DFT results

## tetragonal Sc₂NiIn in #123
HSE06 results
calculated bandgap energy: 0.00 eV

## rhombohedral ZnIn₂TiO₆ in #146, -4.5% uniaxial strain along [0001], other dimensions held
SCAN+rVV10 results
calculated min. direct gap: 3.125 eV

## tetragonal BaAgO₂ in #123
HSE06 results
average volume per atom: 16.7 Å3/atom

## tetragonal Na₂InGaS₄ in #121
r2SCAN results
min. optical phonon freq. at Γ (imag. as negative): 75.92 cm⁻¹

## tetragonal In₂Ga₃Sb₅ in #119
r2SCAN results
remark: without LO-TO splitting
highest optical phonon frequency at Γ: 216 cm⁻¹

## monoclinic In₈SnPb in #12, -0.8% biaxial strain in the (010) plane
r2SCAN results
calculated bandgap energy: 0.00 eV

## Ca2La2Ru in P4/mmm
PBEsol results
bulk modulus K: 38 GPa

## orthorhombic Hf₂PdSi₂ in #71
HSE06 results
formation energy: -0.96 eV per atom

## TiV4W in F-43m
optB88-vdW results
near-Fermi-level density of states (DOS, window half-width ≈ 0.2 eV): 1.557 states/eV per atom

## trigonal CsBaSbBr₆ in #149
PBEsol results
conduction-band effective mass: 1.08 m0

## tetragonal Fr₂WOCl₅ in #107
TM results
near-Fermi-level density of states (DOS, window half-width ≈ 0.2 eV): 0.481 states/eV per atom

## orthorhombic CaScZn₄ in #47, -2% biaxial strain in the (001) plane
r2SCAN results
d_max from Ca to its first coordination shell: 3.271 Å
(001) out-of-plane strain: 1.163 %

## triclinic ZnScGaSe₂STe in #1
LAK results
remark: doubtful
hole effective mass (harmonic mean over directions): 1.127 m0

## tetragonal TlAlPAs in #115
MN12-SX results
calculated bandgap energy: 0.87 eV

## monoclinic Mo₃Te₂SSe₃ in #8
LDA results
formation energy: -0.59 eV per atom

## hexagonal YHBr₂ in #194
r²SCAN+D3(BJ) results
bulk modulus K: 29 GPa